Relaxed structures from a DFT study of an O vacancy holding one H in amorphous In-Ga oxide (In:Ga = 3:1)

They can include metastable forms and reference structures, such as a clean host or a free molecule. Learned potentials proposed many of the starting structures, and made any amorphous part.

A periodic cell (Ga18HIn54O107, charge +1), relaxed in r2SCAN:
180
Lattice="13.2593 0 0 0 13.2593 0 0 0 13.2593" pbc="T T T"
O 7.06 9.127 0.014
O 1.604 7.757 0.084
In 4.826 10.523 0.067
O 9.758 12.48 0.11
In 4.367 1.322 0.347
O 2.104 2.332 0.297
Ga 5.36 4.577 0.391
O 0.248 0.068 0.508
In 3.494 7.088 0.495
In 8.486 10.655 0.472
O 0.273 4.765 0.7
O 11.477 6.873 0.721
In 11.618 11.555 0.825
Ga 1.984 4.057 0.905
O 7.224 4.126 0.933
O 5.389 6.327 0.908
O 10.4 9.778 0.934
Ga 1.546 11.988 0.992
O 10.172 4.539 1.083
O 8.714 6.778 1.226
O 3.188 13.072 1.231
O 4.802 3.124 1.45
In 6.806 7.692 1.44
O 0.185 10.688 1.401
O 5.968 0.559 1.572
O 11.831 2.28 1.559
O 8.653 1.166 1.86
Ga 8.494 5.054 1.993
In 6.917 2.365 2.135
O 4.767 10.437 2.103
In 12.098 5.17 2.2
In 10.491 8.142 2.222
O 7.832 11.28 2.329
In 12.996 0.751 2.453
O 2.568 4.637 2.551
O 3.198 7.471 2.557
O 11.264 12.625 2.733
In 10.21 2.401 2.797
In 5.892 12.073 2.795
O 1.292 12.492 2.944
Ga 2.887 0.222 3.002
O 8.611 3.64 3.221
O 0.227 6.428 3.217
In 8.964 12.75 3.176
Ga 2.023 6.244 3.321
O 10.811 6.403 3.353
O 6.254 8.199 3.371
O 2.53 1.902 3.535
In 4.021 3.381 3.539
In 0.257 10.51 3.504
In 4.165 8.994 3.57
O 11.884 9.099 3.61
O 11.452 3.876 3.87
O 7.923 5.906 3.883
O 9.111 8.683 3.932
O 6.109 2.534 4.006
O 4.29 12.879 3.999
O 2.01 9.619 4.265
O 9.889 1.071 4.391
O 12.618 1.229 4.436
O 5.017 5.028 4.381
Ga 7.681 7.683 4.428
O 7.043 12.853 4.417
In 9.815 5.167 4.748
Ga 11.358 13.047 4.823
In 12.356 6.988 4.919
In 10.514 9.891 4.935
In 6.852 4.253 5.02
O 9.648 11.784 4.991
Ga 12.57 3.025 5.118
O 2.371 6.255 5.125
O 4.697 10.237 5.143
O 12.534 11.574 5.117
O 1.104 3.295 5.263
Ga 4.217 6.36 5.44
In 5.833 1.069 5.52
Ga 2.286 1.928 5.62
In 3.43 11.844 5.619
O 4.106 2.351 5.682
O 1.993 0.146 5.863
O 8.698 3.873 6.003
Ga 1.614 9.067 5.997
O 12.939 5.317 6.147
O 10.585 6.514 6.112
H 6.195 7.018 6.082
O 13.099 8.568 6.078
In 9.472 1.886 6.241
In 7.78 11.912 6.175
O 7.176 7.061 6.287
O 11.371 2.943 6.523
O 11.252 0.158 6.749
In 1.613 4.839 6.689
O 5.048 12.743 6.722
O 7.657 0.75 6.755
O 7.245 10.003 6.835
O 1.877 10.861 6.757
In 0.381 12.477 6.788
O 6.344 3.295 6.927
In 5.195 9.38 6.944
O 10.347 9.838 6.972
O 3.892 5.354 7.06
O 3.041 8.491 7.064
O 2.314 2.831 7.52
In 11.409 5.081 7.545
In 4.403 3.391 7.627
In 11.983 8.935 7.977
In 10.776 11.799 8.028
O 8.694 11.928 8.24
In 7.941 3.741 8.255
Ga 7.089 7.003 8.251
O 12.77 11.224 8.262
In 11.703 1.72 8.379
O 9.513 2.003 8.359
O 5.45 7.887 8.421
O 0.308 0.661 8.469
In 3.407 6.906 8.471
In 8.617 9.745 8.484
O 4.409 10.605 8.505
Ga 4.65 12.459 8.472
O 9.587 4.911 8.581
O 1.627 5.794 8.562
O 0.63 8.723 8.656
In 2.276 10.018 8.688
O 12.293 3.648 8.928
In 8.014 0.669 8.962
O 6.763 5.375 9.016
O 11.68 6.841 8.962
O 8.519 7.727 9.143
O 3.036 12.977 9.115
In 2.102 1.608 9.247
O 5.962 0.01 9.541
O 10.64 9.878 9.479
O 4.208 2.655 9.608
In 0.397 7.016 9.72
O 11.194 13.14 9.732
O 7.16 2.515 9.87
O 2.967 8.466 10.041
O 6.994 9.886 10.023
O 4.107 5.809 10.114
In 9.954 6.151 10.131
In 13.156 12.263 10.146
In 4.978 8.964 10.444
O 1.541 10.87 10.467
Ga 5.472 1.677 10.613
Ga 5.864 5.723 10.612
O 1.59 2.971 10.748
In 12.962 3.972 10.797
In 6.7 11.731 10.915
O 8.286 13.118 10.917
In 2.873 4.508 10.999
O 6.263 7.406 11.139
O 1.235 0.302 11.159
O 0.938 5.643 11.231
In 2.98 12.323 11.213
O 4.722 11.013 11.252
In 10.118 12.238 11.293
In 8 8.489 11.39
O 13.019 8.296 11.453
In 11.175 9.328 11.49
O 4.114 0.761 11.648
O 8.689 5.329 11.73
O 9.921 7.6 11.727
O 9.179 10.301 11.693
O 5.774 4.372 11.836
O 11.362 5.041 11.804
O 12.513 2.258 11.926
In 7.73 3.46 11.864
In 1.866 9.253 11.917
O 11.976 11.312 11.866
O 6.381 1.788 12.354
O 9.222 2.155 12.442
Ga 0.815 1.467 12.535
O 4.069 8.725 12.555
In 13.22 6.622 12.868
In 10.969 3.037 13.012
Ga 10.012 6.044 12.996
O 2.541 11.047 12.979
O 6.767 11.873 12.995
In 7.951 0.508 13.133
O 3.281 4.966 13.062

A periodic cell (Ga18HIn54O107, charge +1), relaxed in HSE06:
180
Lattice="13.2593 0 0 0 13.2593 0 0 0 13.2593" pbc="T T T"
O 1.604 7.764 0.048
O 7.117 9.108 0.006
In 4.719 10.544 0.089
O 9.779 12.469 0.09
O 2.095 2.356 0.28
In 4.361 1.326 0.351
Ga 5.387 4.582 0.39
O 0.251 0.069 0.503
In 3.481 7.099 0.509
In 8.479 10.66 0.47
O 0.269 4.798 0.719
O 11.471 6.887 0.717
In 11.592 11.502 0.823
Ga 1.978 4.075 0.897
O 5.378 6.332 0.896
O 7.222 4.107 0.953
O 10.354 9.786 1.011
Ga 1.531 11.999 1.004
O 10.194 4.547 1.069
O 8.709 6.751 1.229
O 3.174 13.084 1.233
O 4.79 3.138 1.424
In 6.816 7.677 1.402
O 0.167 10.71 1.432
O 11.792 2.232 1.547
O 5.918 0.58 1.605
O 8.64 1.148 1.856
Ga 8.512 5.03 1.975
In 6.919 2.348 2.135
O 4.774 10.435 2.107
In 12.1 5.191 2.207
In 10.489 8.133 2.242
O 7.825 11.299 2.319
In 12.941 0.701 2.432
O 2.57 4.643 2.542
O 3.178 7.483 2.559
O 11.24 12.594 2.726
In 10.215 2.378 2.809
In 5.894 12.079 2.776
O 1.284 12.52 2.937
Ga 2.885 0.231 3.007
O 8.646 3.632 3.201
O 0.226 6.421 3.249
In 8.966 12.74 3.172
Ga 2.024 6.237 3.336
O 6.265 8.18 3.325
O 10.816 6.401 3.356
In 4.044 3.403 3.512
In 0.236 10.511 3.524
O 2.605 1.914 3.571
In 4.193 8.967 3.579
O 11.857 9.119 3.635
O 11.474 3.87 3.855
O 7.919 5.871 3.902
O 9.09 8.648 3.938
O 6.122 2.53 4.005
O 4.282 12.85 3.993
O 1.981 9.626 4.27
O 9.877 1.054 4.394
O 12.588 1.218 4.397
O 5.015 5.006 4.404
Ga 7.658 7.644 4.412
O 7.035 12.828 4.417
In 9.819 5.141 4.727
Ga 11.351 13.035 4.833
In 10.454 9.867 4.928
In 6.848 4.239 5.035
In 12.369 6.959 4.952
O 9.64 11.772 4.986
Ga 12.574 2.988 5.099
O 2.381 6.219 5.129
O 12.563 11.605 5.122
O 4.655 10.209 5.161
O 1.095 3.273 5.285
In 5.811 1.018 5.479
Ga 4.224 6.364 5.451
Ga 2.32 1.936 5.63
In 3.425 11.84 5.62
O 4.151 2.313 5.734
O 2.002 0.152 5.86
O 8.712 3.852 5.975
Ga 1.612 9.081 5.999
O 10.6 6.46 6.093
H 6.199 7.055 6.099
O 13.108 8.546 6.094
In 9.46 1.887 6.235
O 12.97 5.343 6.213
In 7.789 11.927 6.178
O 7.173 7.098 6.295
O 11.379 2.93 6.506
O 11.249 0.153 6.748
O 7.631 0.759 6.747
In 1.629 4.832 6.708
O 5.033 12.72 6.723
O 1.885 10.868 6.769
In 0.401 12.485 6.791
O 7.224 10.047 6.862
O 6.365 3.403 6.955
In 5.184 9.388 6.957
O 10.354 9.838 6.96
O 3.882 5.351 7.074
O 3.009 8.499 7.098
O 2.329 2.85 7.512
In 11.405 5.059 7.541
In 4.424 3.391 7.623
In 11.983 8.941 7.956
In 10.794 11.8 8.025
O 8.722 11.941 8.215
O 9.517 1.984 8.338
In 7.946 3.753 8.27
Ga 7.087 7.021 8.257
O 12.782 11.248 8.259
In 11.708 1.71 8.352
O 5.448 7.902 8.425
O 0.32 0.677 8.46
In 3.417 6.909 8.473
In 8.606 9.771 8.481
O 4.403 10.603 8.526
Ga 4.651 12.457 8.477
O 9.588 4.912 8.578
O 1.64 5.812 8.587
O 0.599 8.75 8.699
In 2.274 10.004 8.692
O 12.254 3.629 8.935
In 8.024 0.664 8.955
O 11.661 6.844 8.952
O 6.801 5.407 9.053
O 8.514 7.763 9.133
O 3.048 12.992 9.128
In 2.128 1.629 9.232
O 10.637 9.892 9.447
O 4.247 2.564 9.542
O 5.979 13.243 9.547
In 0.364 7.015 9.697
O 11.213 13.124 9.738
O 7.186 2.508 9.862
O 7.002 9.915 10.046
O 4.114 5.789 10.1
In 9.944 6.144 10.125
O 2.982 8.477 10.056
In 13.169 12.275 10.14
In 4.984 8.989 10.456
O 1.554 10.881 10.464
Ga 5.484 1.652 10.605
Ga 5.864 5.74 10.623
O 1.603 3.024 10.687
In 12.943 3.957 10.784
In 6.695 11.745 10.947
O 8.314 13.097 10.893
In 2.786 4.615 11.005
O 6.261 7.431 11.129
O 1.235 0.315 11.159
O 0.873 5.656 11.223
In 2.976 12.341 11.205
O 4.721 11.025 11.293
In 10.134 12.211 11.284
O 13.01 8.29 11.446
In 8.009 8.501 11.382
In 11.183 9.313 11.422
O 4.137 0.745 11.668
O 8.7 5.315 11.725
O 9.923 7.592 11.701
O 9.218 10.281 11.701
In 7.735 3.452 11.842
O 5.804 4.392 11.845
O 11.354 5.025 11.797
In 1.862 9.254 11.895
O 11.979 11.281 11.861
O 12.532 2.283 11.951
O 6.409 1.778 12.336
O 9.23 2.173 12.442
Ga 0.811 1.459 12.551
O 4.062 8.731 12.574
In 13.209 6.641 12.873
In 10.972 3.041 13.016
O 3.242 5.008 13.049
Ga 10.022 6.038 12.984
O 2.516 11.055 12.98
O 6.808 11.909 13.004
In 8.001 0.516 13.103
